Simulation summary

- Ba2MgAgAl4 (space group C2/m): AM05 calculated band gap 0.00 eV
- A15 Mo$_{3}$Al (space group Pm$\bar{3}$n, no. 223), Nb$_\text{Al}$ center, x_Nb = 25%: PBEsol+DMFT largest persistent d-electron local moment in the paramagnet 0.000 μB, largest instantaneous d-electron local moment 1.758 μB
- NbPo$_{2}$H (space group R3m, no. 160): rev-vdW-DF2 hole eff. mass (directional harmonic avg.) 0.360 m_e, VRH shear modulus G 23.36 GPa, VRH-averaged elastic modulus E 59.20 GPa, single-crystal elastic constant C11 130.1 GPa, single-crystal elastic constant C12 45.40 GPa
- In4PSb3 (space group R3m), (11-20) surface, 4.5 Å film: r2SCAN average nearest-neighbor distance 2.682 angstrom, film thickness t from the outermost nuclear positions 3.083 angstrom, min. internuclear distance 2.496 angstrom
- In$_{4}$Ga$_{2}$Sb$_{5}$P (space group C2, no. 5): HSE06 formation enthalpy 0.03 eV atom⁻¹
- L21 ScAg$_{2}$In, neutral V$_\text{Ag}$ center, pure-element reservoirs, 64-atom supercell: PBEsol energy of formation 0.73 eV
- Cs$_{2}$WOBr$_{2}$Cl$_{3}$ (space group Fmm2, no. 42): PBEsol (remark: doubtful: the average over energy may be far from the value at the Fermi level itself, and can even change the other way) density of states within about 0.4 eV of the Fermi energy 0.278 states/eV per atom
- TaNb$_{4}$C$_{5}$ (space group R$\bar{3}$m, no. 166), neutral V$_\text{C}$ center (site 1 of 3), pure-element reservoirs, 40-atom supercell: r2SCAN+SOC (remark: doubtful: it includes the strain energy of another functional's geometry) energy of formation 0.49 eV
- NaLiMgCoF$_{6}$ (space group R3, no. 146): PBEsol volume 11.1 Å³ per atom
- Au2SnSb (space group R-3m), (11-20) surface, 4.1 Å film: HSE06 calculated band gap 0.00 eV
- LaPdIn$_{2}$ (001) (space group Cmcm, no. 63), 14.9-Å-thick slab: mBEEF (remark: doubtful: it includes the strain energy of another functional's geometry) surface formation energy 1.01 J/m^2
- Sr$_{2}$CuO$_{2}$F$_{2}$ (space group Fmmm, no. 69): PBEsol volume 14.1 Å³ per atom